DFT results

When CaFe2O4-type SrIn2O4 is calculated with r²SCAN, the κ_L along the highest-κ direction at 300 K (r2SCAN, BTE) is 10.55 W m-1 K-1.

We ran r2SCAN+rVV10 on CuZn2GaS4 in I-42m and found that its κ_L along the highest-κ direction at 300 K (r2SCAN, BTE) is 18.31 W m-1 K-1 and its increase in lattice thermal conductivity on isotopic purification at 300 K (dispersion-corrected r2SCAN) is 1.91 %.

When tetragonal Mg2HgCdSe4 in I-42m, no. 121 is calculated with r2SCAN+rVV10, the κ_L along the highest-κ direction at 300 K (r2SCAN, BTE) is 2.21 W m-1 K-1.

When monoclinic ZnBeGe2N4 in Pc, no. 7 (temperature: 300, grain: 20) is calculated with r²SCAN, the κ_L along the highest-κ direction at 300 K (r2SCAN, BTE) is 45.25 W m-1 K-1, the κ_L (avg., isotopically pure, 300 K, r2SCAN-BTE) is 47.93 W m-1 K-1, the 4ph scattering rate Γ_4ph normalised by the total rate for heat-carrying modes at 300 K (BTE with r2SCAN force constants) is 2.1 %, the phonon mean free path at which the normalized cumulative κ_L reaches 0.5 (BTE with r2SCAN, T = 300 K) is 230.7 nm, the aa component of the lattice thermal conductivity tensor at 300 K (BTE with r2SCAN force constants) is 40.43 W m-1 K-1 and the κ_L along b at 300 K (r2SCAN, phonon BTE) is 43.54 W m-1 K-1.

When hexagonal Gd2Ni2Cl in P63/mmc, no. 194 (temperature: 300) is calculated with r2SCAN+rVV10 (remark: without scattering by electrons or spins; metallic, and in good metals electrons carry most of the heat; the lattice part leaves out scattering by electrons, so may be too high), the κ_L along the highest-κ direction at 300 K (r2SCAN, BTE) is 2.14 W m-1 K-1, the κ_L (avg., isotopically pure, 300 K, r2SCAN-BTE) is 1.64 W m-1 K-1, the aa component of the lattice thermal conductivity tensor at 300 K (BTE with r2SCAN force constants) is 2.14 W m-1 K-1, the κ_L along b at 300 K (r2SCAN, phonon BTE) is 2.14 W m-1 K-1 and the κ_L along c at 300 K (r2SCAN-BTE) is 0.59 W m-1 K-1.

We ran r²SCAN on CdGa4As4S in R3m and found that its κ_L along the highest-κ direction at 300 K (r2SCAN, BTE) is 19.36 W m-1 K-1.

We ran r2SCAN+rVV10 on orthorhombic Hg2ZnTe3 in Imm2, no. 44 (temperature: 300) and found that its κ_L along the highest-κ direction at 300 K (r2SCAN, BTE) is 0.94 W m-1 K-1, its κ_L (avg., isotopically pure, 300 K, r2SCAN-BTE) is 0.80 W m-1 K-1, its 4ph scattering rate Γ_4ph normalised by the total rate for heat-carrying modes at 300 K (BTE with r2SCAN force constants) is 34.5 %, its phonon mean free path at which the normalized cumulative κ_L reaches 0.5 (BTE with r2SCAN, T = 300 K) is 22.9 nm, its aa component of the lattice thermal conductivity tensor at 300 K (BTE with r2SCAN force constants) is 0.94 W m-1 K-1 and its κ_L along b at 300 K (r2SCAN, phonon BTE) is 0.67 W m-1 K-1.

When V3MoO6 in R32 (temperature: 300) is calculated with r²SCAN (remark: without scattering by electrons or spins), the κ_L along the highest-κ direction at 300 K (r2SCAN, BTE) is 16.26 W m-1 K-1, the κ_L (avg., isotopically pure, 300 K, r2SCAN-BTE) is 11.56 W m-1 K-1, the aa component of the lattice thermal conductivity tensor at 300 K (BTE with r2SCAN force constants) is 9.06 W m-1 K-1, the κ_L along b at 300 K (r2SCAN, phonon BTE) is 9.06 W m-1 K-1 and the κ_L along c at 300 K (r2SCAN-BTE) is 16.26 W m-1 K-1.

We ran r2SCAN+rVV10 on ScSbS3 in P21/m and found that its κ_L along the highest-κ direction at 300 K (r2SCAN, BTE) is 8.73 W m-1 K-1.

We ran r²SCAN on tetragonal Ag2CdGeTe4 in I-4, no. 82 and found that its κ_L along the highest-κ direction at 300 K (r2SCAN, BTE) is 1.12 W m-1 K-1.

We ran r²SCAN on NdNbO4 in C2/c and found that its κ_L along the highest-κ direction at 300 K (r2SCAN, BTE) is 4.33 W m-1 K-1.

When cubic Mg3SbN in Pm-3m, no. 221 is calculated with r2SCAN+rVV10, the κ_L along the highest-κ direction at 300 K (r2SCAN, BTE) is 9.13 W m-1 K-1.

When orthorhombic Tb2Te3 in Fddd, no. 70 is calculated with r²SCAN, the κ_L along the highest-κ direction at 300 K (r2SCAN, BTE) is 2.29 W m-1 K-1.

We ran r²SCAN on Cu2ZnO4 in I41/amd and found that its κ_L along the highest-κ direction at 300 K (r2SCAN, BTE) is 32.48 W m-1 K-1.

We ran r²SCAN on monoclinic RuP4 in P21/c, no. 14 and found that its κ_L along the highest-κ direction at 300 K (r2SCAN, BTE) is 29.01 W m-1 K-1.

When Cd2TiO4 in P4322 is calculated with r²SCAN, the κ_L along the highest-κ direction at 300 K (r2SCAN, BTE) is 3.69 W m-1 K-1.

When β-ZnP2 is calculated with r²SCAN, the κ_L along the highest-κ direction at 300 K (r2SCAN, BTE) is 20.44 W m-1 K-1.

When InGaN2 in P3m1 is calculated with r²SCAN, the κ_L along the highest-κ direction at 300 K (r2SCAN, BTE) is 83.15 W m-1 K-1.

When cubic NdPdBi in F-43m, no. 216 is calculated with r2SCAN+rVV10, the κ_L along the highest-κ direction at 300 K (r2SCAN, BTE) is 5.25 W m-1 K-1.

When SrPdTeO6 in P312 is calculated with r2SCAN+rVV10, the κ_L along the highest-κ direction at 300 K (r2SCAN, BTE) is 12.31 W m-1 K-1.

We ran r²SCAN on layered perovskite Ca3Ti2O7 and found that its κ_L along the highest-κ direction at 300 K (r2SCAN, BTE) is 3.63 W m-1 K-1.

We ran r²SCAN on tetragonal MgGa2SiN4 in I-42m, no. 121 and found that its κ_L along the highest-κ direction at 300 K (r2SCAN, BTE) is 88.95 W m-1 K-1.

When monoclinic Ag2TiTe3 in C2/m, no. 12 is calculated with r²SCAN, the κ_L along the highest-κ direction at 300 K (r2SCAN, BTE) is 0.94 W m-1 K-1.

When tetragonal Cd2SnSiP4 in I-4, no. 82 is calculated with r2SCAN+rVV10, the κ_L along the highest-κ direction at 300 K (r2SCAN, BTE) is 12.70 W m-1 K-1.